crystal & case & method & remark & result \\
\hline
polar orthorhombic (Pca21) ZrO2 with Ga on 6.25% of the cation sites and compensating vacancies on 1.56% of the O sites & clamped to the polar phase's (001) plane at +3% biaxial strain, in its own lowest orientation, one quasi-random Zr30Ga2O63 cell & DFT (r2SCAN) & not checked against measurements & shortest edge of the pseudocubic cell 4.978 Å; middle edge of the pseudocubic cell 5.214 Å; longest edge of the pseudocubic cell 5.439 Å \\
C_Si near the 4H-SiC(11$\bar{2}$0)/SiO$_{2}$ interface & at a depth of 0.6 Å in amorphous SiO$_{2}$ from interface 2, with 1 C and 3 O nearest neighbors & hybrid DFT (HSE06) & one site in one model; involves a charge that breaks a bond of the interface's own; its depth differs with its charge; this method missed its lab check & effective correlation energy U (charge -1) 0.34 eV \\
amorphous indium gallium zinc oxide with an atomic ratio of In:Ga:Zn = 1:3:2 & O atom (bonded to 1 Ga and 2 Zn; 3.33 Å from the defect) at an O vacancy with one H 2.1 Å away (charge -1; as H on metal; the missing O was bonded to 1 In, 1 Ga and 1 Zn; the metals nearest to the vacant site are Zn at 1.5 Å, Ga at 1.6 Å, In at 2.4 Å, Ga at 3.1 Å and Zn at 3.3 Å) & DFT (r2SCAN) & such values missed their lab check; a learned potential made the glass; the structure isn't a minimum in HSE06; metals trap two of the electrons, and in HSE06 such forms are almost never as stable as charge +1 & quadrupole coupling C_Q of ¹⁷O 5.49 MHz; field-gradient asymmetry η 0.52 \\
galena (lead monosulfide) & iridium on the lead site & DD-RSH-CAM + a hydrogenic model with r2SCAN's band mass & spin-orbit coupling matters here, and is left out; less sure for a partly filled d or f shell; this method missed its lab check & transition level above valence band (+1/0) 0.59 eV; transition level below conduction band (+1/0) 0.00 eV \\